crystal	symmetry	system	theory	lowest optical phonon at the zone centre (negative if imaginary) [cm⁻¹]
RbInSe	Cmcm	+1% uniaxial strain along [010]	DFT (r2SCAN)	44.16